Computed values

a pair of neutral Fe and Sr atoms in vacuum (lowest state found, referenced to the free atoms) was studied in scalar-relativistic MP2 (remark: not checked against measurements; less sure, as one determinant describes the pair poorly), where its pair potential V(r) at r = 0.6 Å equals 906.7 eV, its pair potential V(r) at r = 0.7 Å equals 529.2 eV and its pair potential V(r) at r = 2 Å equals 0.759 eV.
an isolated pair of neutral N and W atoms (lowest electronic state found, relative to the separate atoms) was studied in scalar-relativistic MP2 (remark: not checked against measurements; less sure, as one determinant describes the pair poorly), where its pair potential V(r) at r = 0.7 Å equals 236.9 eV.
a pair of neutral Ne and Mg atoms in vacuum (lowest state found, referenced to the free atoms) was studied in scalar-relativistic LDA (remark: not checked against measurements), where its pair potential V(r) at r = 2.4 Å equals 0.160 eV, its pair potential V(r) at r = 2.6 Å equals 0.073 eV, its pair potential V(r) at r = 2.8 Å equals 0.021 eV, its pair potential V(r) at r = 3 Å equals -0.007 eV and its pair potential V(r) at r = 3.25 Å equals -0.022 eV.
a pair of neutral Co and Os atoms in vacuum (lowest state found, referenced to the free atoms) was studied in scalar-relativistic Hartree-Fock (remark: not checked against measurements; lacks spin-orbit coupling, which matters here), where its pair potential V(r) at r = 1 Å equals 141.4 eV, its pair potential V(r) at r = 1.1 Å equals 86.64 eV, its pair potential V(r) at r = 1.2 Å equals 54.28 eV, its pair potential V(r) at r = 1.3 Å equals 35.36 eV, its pair potential V(r) at r = 1.4 Å equals 24.56 eV and its pair potential V(r) at r = 1.5 Å equals 17.26 eV.
a pair of neutral Cl and Cd atoms in vacuum (lowest state found, referenced to the free atoms) was studied in scalar-relativistic Hartree-Fock (remark: not checked against measurements), where its pair potential V(r) at r = 0.25 Å equals 8647.9 eV, its pair potential V(r) at r = 0.3 Å equals 5776.3 eV, its pair potential V(r) at r = 0.35 Å equals 3974.0 eV, its pair potential V(r) at r = 0.4 Å equals 2778.7 eV, its pair potential V(r) at r = 0.5 Å equals 1486.3 eV and its pair potential V(r) at r = 0.6 Å equals 872.8 eV.
Within scalar-relativistic Hartree-Fock, an isolated pair of neutral Ir and Tl atoms (lowest electronic state found, relative to the separate atoms) (remark: not checked against measurements) is found to have a pair potential V(r) at r = 1 Å of 365.3 eV and a pair potential V(r) at r = 1.1 Å of 235.5 eV.
Within scalar-relativistic PBE0, a pair of neutral Ne and Na atoms in vacuum (lowest state found, referenced to the free atoms) (remark: not checked against measurements) is found to have a pair potential V(r) at r = 0.8 Å of 82.93 eV, a pair potential V(r) at r = 0.9 Å of 56.12 eV, a pair potential V(r) at r = 1 Å of 34.90 eV, a pair potential V(r) at r = 1.1 Å of 21.40 eV, a pair potential V(r) at r = 1.2 Å of 13.13 eV and a pair potential V(r) at r = 1.3 Å of 8.093 eV.
a pair of neutral F and Ni atoms in vacuum (lowest state found, referenced to the free atoms) was studied in scalar-relativistic CCSD(T) (remark: not checked against measurements), where its pair potential V(r) at r = 0.125 Å equals 12019.0 eV, its pair potential V(r) at r = 0.15 Å equals 8657.9 eV, its pair potential V(r) at r = 0.2 Å equals 4901.8 eV, its pair potential V(r) at r = 0.25 Å equals 3054.2 eV, its pair potential V(r) at r = 0.3 Å equals 2050.1 eV and its pair potential V(r) at r = 0.35 Å equals 1418.3 eV.
a pair of neutral Be and Ti atoms in vacuum (lowest state found, referenced to the free atoms) was studied in scalar-relativistic CCSD(T) (remark: not checked against measurements), where its pair potential V(r) at r = 0.07 Å equals 11171.1 eV, its pair potential V(r) at r = 0.1 Å equals 6605.2 eV, its pair potential V(r) at r = 0.125 Å equals 4654.3 eV, its pair potential V(r) at r = 0.15 Å equals 3452.1 eV, its pair potential V(r) at r = 0.2 Å equals 2073.4 eV and its pair potential V(r) at r = 0.25 Å equals 1322.5 eV.
a pair of neutral Li and Cd atoms in vacuum (lowest state found, referenced to the free atoms) was studied in scalar-relativistic Hartree-Fock (remark: not checked against measurements), where its pair potential V(r) at r = 0.35 Å equals 850.9 eV, its pair potential V(r) at r = 0.4 Å equals 599.2 eV, its pair potential V(r) at r = 0.45 Å equals 434.3 eV, its pair potential V(r) at r = 0.5 Å equals 323.7 eV, its pair potential V(r) at r = 0.6 Å equals 193.0 eV and its pair potential V(r) at r = 0.7 Å equals 121.8 eV.
Within scalar-relativistic PBE0, an isolated pair of neutral Sc and Br atoms (lowest electronic state found, relative to the separate atoms) (remark: not checked against measurements) is found to have a pair potential V(r) at r = 0.6 Å of 729.9 eV, a pair potential V(r) at r = 0.7 Å of 450.7 eV, a pair potential V(r) at r = 0.8 Å of 291.2 eV, a pair potential V(r) at r = 0.9 Å of 190.2 eV, a pair potential V(r) at r = 1 Å of 123.9 eV and a pair potential V(r) at r = 1.1 Å of 81.50 eV.
Within scalar-relativistic Hartree-Fock, a pair of neutral Sr and Hf atoms in vacuum (lowest state found, referenced to the free atoms) (remark: not checked against measurements) is found to have a pair potential V(r) at r = 0.8 Å of 571.2 eV, a pair potential V(r) at r = 0.9 Å of 357.8 eV and a pair potential V(r) at r = 1 Å of 230.6 eV.
an isolated neutral Ni–Ni atom pair (lowest state found, referenced to the free atoms) was studied in scalar-relativistic MP2 (remark: not checked against measurements), where its pair potential V(r) at r = 1.2 Å equals 24.44 eV and its pair potential V(r) at r = 1.8 Å equals -2.032 eV.
a pair of neutral C and Se atoms in vacuum (lowest state found, referenced to the free atoms) was studied in scalar-relativistic ωB97M-V (remark: not checked against measurements), where its pair potential V(r) at r = 0.125 Å equals 9689.0 eV, its pair potential V(r) at r = 0.15 Å equals 6980.1 eV, its pair potential V(r) at r = 0.2 Å equals 3982.5 eV, its pair potential V(r) at r = 0.25 Å equals 2520.1 eV, its pair potential V(r) at r = 0.3 Å equals 1721.1 eV and its pair potential V(r) at r = 0.35 Å equals 1203.8 eV.
Within scalar-relativistic CCSD(T), an isolated pair of neutral Ti and Fe atoms (lowest electronic state found, relative to the separate atoms) (remark: not checked against measurements; less sure, as one determinant describes the pair poorly) is found to have a pair potential V(r) at r = 1.3 Å of 5.025 eV, a pair potential V(r) at r = 1.4 Å of 1.155 eV and a pair potential V(r) at r = 1.5 Å of -0.486 eV.
Within scalar-relativistic PBE0, a pair of neutral Mg and Ba atoms in vacuum (lowest state found, referenced to the free atoms) (remark: not checked against measurements) is found to have a pair potential V(r) at r = 1.8 Å of 10.01 eV, a pair potential V(r) at r = 2 Å of 5.690 eV, a pair potential V(r) at r = 2.2 Å of 3.364 eV, a pair potential V(r) at r = 2.4 Å of 2.049 eV, a pair potential V(r) at r = 2.6 Å of 1.313 eV and a pair potential V(r) at r = 2.8 Å of 0.850 eV.
an isolated pair of neutral Ru and Cd atoms (lowest electronic state found, relative to the separate atoms) was studied in scalar-relativistic PBE0 (remark: not checked against measurements), where its pair potential V(r) at r = 2.4 Å equals -0.065 eV and its pair potential V(r) at r = 2.6 Å equals -0.382 eV.
an isolated neutral Zn–Zn atom pair (lowest state found, referenced to the free atoms) was studied in scalar-relativistic Hartree-Fock (remark: not checked against measurements), where its pair potential V(r) at r = 1.2 Å equals 40.27 eV, its pair potential V(r) at r = 1.3 Å equals 26.30 eV, its pair potential V(r) at r = 1.4 Å equals 17.68 eV, its pair potential V(r) at r = 1.5 Å equals 12.21 eV, its pair potential V(r) at r = 1.6 Å equals 8.670 eV and its pair potential V(r) at r = 1.8 Å equals 4.710 eV.
a pair of neutral Be and Xe atoms in vacuum (lowest state found, referenced to the free atoms) was studied in scalar-relativistic ωB97M-V (remark: not checked against measurements), where its pair potential V(r) at r = 0.125 Å equals 9844.2 eV, its pair potential V(r) at r = 0.15 Å equals 7194.9 eV, its pair potential V(r) at r = 0.2 Å equals 4241.0 eV, its pair potential V(r) at r = 0.25 Å equals 2669.9 eV, its pair potential V(r) at r = 0.3 Å equals 1768.7 eV and its pair potential V(r) at r = 0.35 Å equals 1231.9 eV.
Within scalar-relativistic LDA, a pair of neutral Ti and Ru atoms in vacuum (lowest state found, referenced to the free atoms) (remark: not checked against measurements) is found to have a pair potential V(r) at r = 0.6 Å of 922.9 eV, a pair potential V(r) at r = 0.7 Å of 518.1 eV, a pair potential V(r) at r = 0.8 Å of 287.8 eV, a pair potential V(r) at r = 0.9 Å of 162.6 eV, a pair potential V(r) at r = 1 Å of 92.28 eV and a pair potential V(r) at r = 1.1 Å of 50.93 eV.
a pair of neutral Cu and Kr atoms in vacuum (lowest state found, referenced to the free atoms) was studied in scalar-relativistic MP2 (remark: not checked against measurements), where its pair potential V(r) at r = 1.4 Å equals 17.89 eV, its pair potential V(r) at r = 1.5 Å equals 11.31 eV, its pair potential V(r) at r = 1.6 Å equals 7.101 eV, its pair potential V(r) at r = 1.8 Å equals 2.776 eV, its pair potential V(r) at r = 2 Å equals 1.135 eV and its pair potential V(r) at r = 2.2 Å equals 0.527 eV.
an isolated pair of neutral Cs and Pb atoms (lowest electronic state found, relative to the separate atoms) was studied in scalar-relativistic ωB97M-V (remark: not checked against measurements), where its pair potential V(r) at r = 0.9 Å equals 617.5 eV, its pair potential V(r) at r = 1 Å equals 395.1 eV and its pair potential V(r) at r = 1.1 Å equals 257.6 eV.
a pair of neutral Tc and Lu atoms in vacuum (lowest state found, referenced to the free atoms) was studied in scalar-relativistic PBE0 (remark: not checked against measurements), where its pair potential V(r) at r = 0.8 Å equals 587.5 eV, its pair potential V(r) at r = 0.9 Å equals 344.7 eV, its pair potential V(r) at r = 1 Å equals 204.0 eV, its pair potential V(r) at r = 1.1 Å equals 121.9 eV, its pair potential V(r) at r = 1.2 Å equals 73.01 eV and its pair potential V(r) at r = 1.3 Å equals 43.23 eV.
an isolated pair of neutral N and Ba atoms (lowest electronic state found, relative to the separate atoms) was studied in scalar-relativistic CCSD(T) (remark: not checked against measurements), where its pair potential V(r) at r = 0.2 Å equals 7175.6 eV, its pair potential V(r) at r = 0.25 Å equals 4422.5 eV, its pair potential V(r) at r = 0.35 Å equals 2035.1 eV, its pair potential V(r) at r = 0.4 Å equals 1463.7 eV, its pair potential V(r) at r = 0.45 Å equals 1066.9 eV and its pair potential V(r) at r = 0.5 Å equals 787.3 eV.
Within scalar-relativistic Hartree-Fock, a pair of neutral La and Ir atoms in vacuum (lowest state found, referenced to the free atoms) (remark: not checked against measurements; lacks spin-orbit coupling, which matters here) is found to have a pair potential V(r) at r = 1.8 Å of 3.868 eV and a pair potential V(r) at r = 2 Å of -0.075 eV.
Within scalar-relativistic CCSD(T), a pair of neutral Na and Zn atoms in vacuum (lowest state found, referenced to the free atoms) (remark: not checked against measurements) is found to have a pair potential V(r) at r = 2.8 Å of 0.077 eV.
a pair of neutral Zr and Tl atoms in vacuum (lowest state found, referenced to the free atoms) was studied in scalar-relativistic LDA (remark: not checked against measurements; lacks spin-orbit coupling, which matters here), where its pair potential V(r) at r = 1.1 Å equals 177.1 eV, its pair potential V(r) at r = 1.2 Å equals 116.4 eV, its pair potential V(r) at r = 1.3 Å equals 77.64 eV, its pair potential V(r) at r = 1.4 Å equals 52.12 eV, its pair potential V(r) at r = 1.5 Å equals 35.05 eV and its pair potential V(r) at r = 1.6 Å equals 23.33 eV.
a pair of neutral Al and Zn atoms in vacuum (lowest state found, referenced to the free atoms) was studied in scalar-relativistic PBE0 (remark: not checked against measurements), where its pair potential V(r) at r = 1.1 Å equals 39.09 eV, its pair potential V(r) at r = 1.2 Å equals 26.41 eV, its pair potential V(r) at r = 1.3 Å equals 18.27 eV, its pair potential V(r) at r = 1.4 Å equals 12.81 eV, its pair potential V(r) at r = 1.5 Å equals 9.035 eV and its pair potential V(r) at r = 1.6 Å equals 6.287 eV.
a pair of neutral Li and Bi atoms in vacuum (lowest state found, referenced to the free atoms) was studied in scalar-relativistic ωB97M-V (remark: not checked against measurements; lacks spin-orbit coupling, which matters here), where its pair potential V(r) at r = 1.3 Å equals 13.26 eV, its pair potential V(r) at r = 1.4 Å equals 9.208 eV, its pair potential V(r) at r = 1.5 Å equals 6.453 eV, its pair potential V(r) at r = 1.6 Å equals 4.560 eV, its pair potential V(r) at r = 1.8 Å equals 1.717 eV and its pair potential V(r) at r = 2 Å equals 0.060 eV.
a pair of neutral Mg and Ni atoms in vacuum (lowest state found, referenced to the free atoms) was studied in scalar-relativistic MP2 (remark: not checked against measurements), where its pair potential V(r) at r = 0.15 Å equals 11286.4 eV, its pair potential V(r) at r = 0.2 Å equals 6450.1 eV, its pair potential V(r) at r = 0.25 Å equals 4113.3 eV, its pair potential V(r) at r = 0.3 Å equals 2708.7 eV, its pair potential V(r) at r = 0.35 Å equals 1819.4 eV and its pair potential V(r) at r = 0.4 Å equals 1262.5 eV.
a pair of neutral Al and Te atoms in vacuum (lowest state found, referenced to the free atoms) was studied in scalar-relativistic ωB97M-V (remark: not checked against measurements), where its pair potential V(r) at r = 0.2 Å equals 11789.8 eV, its pair potential V(r) at r = 0.25 Å equals 7276.7 eV, its pair potential V(r) at r = 0.3 Å equals 4851.1 eV, its pair potential V(r) at r = 0.35 Å equals 3375.0 eV, its pair potential V(r) at r = 0.4 Å equals 2383.7 eV and its pair potential V(r) at r = 0.45 Å equals 1724.3 eV.
an isolated pair of neutral Mg and Br atoms (lowest electronic state found, relative to the separate atoms) was studied in scalar-relativistic PBE0 (remark: not checked against measurements), where its pair potential V(r) at r = 1.2 Å equals 35.89 eV, its pair potential V(r) at r = 1.3 Å equals 24.35 eV, its pair potential V(r) at r = 1.4 Å equals 15.91 eV, its pair potential V(r) at r = 1.5 Å equals 9.793 eV, its pair potential V(r) at r = 1.6 Å equals 5.439 eV and its pair potential V(r) at r = 1.8 Å equals 0.336 eV.